Calculated properties

rhombohedral CHf2O in No. 166, point defect C_i (q = 0), simulation box of 28 atoms by DFT (PBEsol) -> density of electronic states g(E) within roughly 0.4 eV on either side of the Fermi level 0.226 states/eV per atom
orthorhombic ordered Zr0.5Ti0.5N in No. 59, (100) surface, 6.2 Å slab by PET-OMat-S (machine-learned potential) -> surface energy σ 2.05 J/m^2
monoclinic ordered Zr0.5Ti0.5S2 in No. 11, point defect V_S (q = 0) (next to 1 Ti and 2 Zr), simulation box of 24 atoms by DFT (PBE) (remark: doubtful: the moment doesn't fit the electron count, so bands are partly filled on this k-mesh) -> calculated largest energy gap near the Fermi level 0.692 eV, calculated highest occupied to lowest unoccupied eigenvalue gap 0.000 eV
trigonal CN3Ta2W2 in No. 156 by MACE-MPA-0 (machine-learned potential) -> shear modulus (VRH average) 124.3 GPa, VRH-averaged elastic modulus E 333.5 GPa, elastic stiffness constant C11 548.4 GPa, elastic stiffness constant C12 256.2 GPa, elastic stiffness constant C13 227.7 GPa, elastic stiffness constant C33 633.7 GPa